{"formula": "TaNbNi10", "sg": "P-1", "xc": "PET-OMat-S (machine-learned potential)", "aggregate shear-wave velocity V_S [km/s]": 2.821, "θ_D from the mean sound velocity [K]": 413.0}